First-principles data

Compound  Space group  System  Method  Remark  Result
2×1 Si(001) surface (clean except at the reaction site)  -  band of the antisymmetric Si-H stretch of SiH2 bonded to Ge and Si (one mode per cell) at the reacting site before the step SiH2* → SiH* + H* (bridging neighbouring atoms of two dimers in one row (Si and Ge)), simulation cell of 2.4 nm²  PBEsol  -  harmonic wavenumber 2107 cm-1
α-quartz SiO2  P3221  Ga on Si's site next to interstitial H, charge 0, C1 symmetry, local vibrational mode: the only one, mainly a stretch of O-H  HSE06 at r²SCAN's lattice  -  harmonic wavenumber 3589 cm-1
β-Si<sub>3</sub>N<sub>4</sub>(0001) with 6.0 NH<sub>2</sub>/nm² and 6.0 NH/nm²  -  band of the antisymmetric N-H stretch of weakly hydrogen-bonded NH2 bonded to Si (4 modes per cell) at the reacting site before the step N-MoF5* + N2H4 → N-MoF4(NHNH2)* + HF (earlier: MoF6 binds at N-H and loses F as HF; one surface proton had also moved), simulation cell of 1.5 nm²  PBEsol  such values missed their lab check in r2SCAN+rVV10  intensity-weighted harmonic frequency ΣI_iω_i/ΣI_i 3514 cm-1
hydroxylated α-Al<sub>2</sub>O<sub>3</sub>(0001) with a bridging OH density of 15.3 nm⁻²  -  band of the bend of OH bonded to two Al (mixed with the Mo-O stretch of O bonded to Al and Mo; the 2nd highest in wavenumber of 5 such; one mode per cell) at the reacting site after the step O-H* + MoCl5 → O-MoCl4* + HCl, simulation cell of 1.4 nm²  rev-vdW-DF2  such values missed their lab check in r2SCAN+rVV10; the product may have lower forms  harmonic wavenumber 902 cm-1
aminated monoclinic HfO2(001), with 3.8 bridging NH2 and 3.8 bridging OH per nm²  -  band of the symmetric N-H stretch of NH2 bonded to two Hf (4 modes per cell), simulation cell of 1.1 nm²  PBEsol  such values missed their lab check in r2SCAN+rVV10  intensity-weighted harmonic frequency ΣI_iω_i/ΣI_i 3396 cm-1
AlN(10-10) surface with each top-layer Al capped by one NH<sub>2</sub> and each top-layer N by one H  -  band of the scissor of CH2 bonded to C and N (mixed with the antisymmetric deformation of CH3 bonded to C; antisymmetric deformation of CH3 bonded to N; 3 modes per cell) at the reacting site after the step N-H* + Hf(NEtMe)4 → N-Hf(NEtMe)3* + HNEtMe, simulation cell of 0.9 nm²  rev-vdW-DF2  the product may have lower forms  intensity-weighted harmonic frequency ΣI_iω_i/ΣI_i 1434 cm-1